elementary step Ti(CH₃)Cl₃* → Ti(CH₂)Cl₃* + H* on C54-phase TiSi₂(111) (Si termination) with H pre-adsorbed at 17.6 per nm², 1.36 nm² cell by harmonic transition-state theory on rev-vdW-DF2 (remark: this method missed its lab check on clean surfaces' barriers; the surface itself rearranges; the layer rearranges into a higher form than its reference, and a lower one may exist; it may split as it lands; the layer has a lower arrangement that the search missed; the search may have missed a lower arrangement of the layer; may include a further rebuilding of the surface; may be too fast, as any rise to the separated fragments isn't counted) → decadic logarithm of the forward rate coefficient in s⁻¹ at 200 °C -1.4, decadic logarithm of the forward rate coefficient in s⁻¹ at 300 °C 1.1, decadic logarithm of the forward rate coefficient in s⁻¹ at 400 °C 2.9
a-GaZnO (Ga:Zn = 5:1), O atom (bonded to 2 Ga and 1 Zn; 2.65 Å from the defect) at an O vacancy (charge 0; the missing O was bonded to 2 Ga and 1 Zn; nearest metals Ga at 1.4 Å, Ga at 1.6 Å, Zn at 2.3 Å, Ga at 2.8 Å and Ga at 3.2 Å) by LAK on r2SCAN geometries (remark: such values missed their lab check; a learned potential made the glass) → C_Q (e²qQ/h) of ¹⁷O 5.72 MHz
zinc blende AlN with In on 8.33% of the cation sites and Gd on 8.33% of the cation sites, stress-free, one quasi-random Al40In4Gd4N48 cell by PBEsol (remark: not checked against measurements) → energy relative to the wurtzite-type (B4) structure 45.4 meV per formula unit
bare Ru(0001) surface, band of the umbrella of CH3 bonded to N (mixed with the antisymmetric deformation of CH3 bonded to N; 2 modes per cell) at the reacting site before the step NMe2* + H* → HNMe2 (earlier: HNMe2 dissociates at a bond to H), 1.0 nm² cell by r2SCAN+rVV10 (remark: not checked against measurements) → infrared intensity I_⊥ (per cell, field perpendicular to the surface plane) 2.8 km/mol
TiC (Fm3̄m, no. 225), Snᵢ center by r²SCAN (remark: not checked against measurements; it pushes an atom of C off its site) → dissolution energy of Sn, referenced to bulk Sn 9.60 eV
Al(C2H5)2Cp adsorbed on Al/Cu-terminated η2-CuAl(001) (axes b < c < a) by rev-vdW-DF2 (remark: this method missed its lab check on binding energies; an adsorbate's ring lies on the surface, and has nearly left its metal) → Gibbs free energy change on adsorption (harmonic) at 200 °C and 10 Pa -0.07 eV, Gibbs free energy change on adsorption (harmonic) at 300 °C and 10 Pa 0.26 eV, Gibbs free energy change on adsorption (harmonic) at 400 °C and 10 Pa 0.58 eV
H-covered GaN(0001)-2×2 with N adatoms, reaction Zn(C2H5)2(g) + H* → ZnC2H5* + C2H6(g) (exchange with a surface group; the molecule's C atom bonds to the surface group's H atom, and the rest of the molecule stays on the surface) at a surface N adatom, 1.05 nm² cell by transition-state theory on HSE06-D3(BJ)//r2SCAN+rVV10 (remark: not checked against measurements; a lower path may exist) → log10 r (r in s⁻¹ per free site), from the gas phase at 1 Torr and 700 °C -1.6, log10 r (r in s⁻¹ per free site), from the gas phase at 1 Torr and 900 °C -0.9, log10 r (r in s⁻¹ per free site), from the gas phase at 1 Torr and 1100 °C -0.4, log10 of the rate constant in s⁻¹ from the adsorbed state at 700 °C 6.0, log10 of the rate constant in s⁻¹ from the adsorbed state at 900 °C 7.2, log10 of the rate constant in s⁻¹ from the adsorbed state at 1100 °C 8.1
a-InZnO (In:Zn = 2:1), Zn atom (bonded to 4 O; to 5 O without the defect; 2.47 Å from the defect) at an O vacancy holding two H (charge +2; as one H on metal and a hydroxyl; the missing O was bonded to 1 In and 2 Zn; nearest metals Zn at 1.7 Å, In at 2.1 Å, Zn at 2.5 Å, In at 3.4 Å and In at 3.5 Å) by r²SCAN (remark: such values missed their lab check; a learned potential made the glass; the sign means little, as η is near 1) → electric quadrupole interaction constant C_Q(⁶⁷Zn) -26.1 MHz, asymmetry parameter of the nuclear quadrupole interaction 1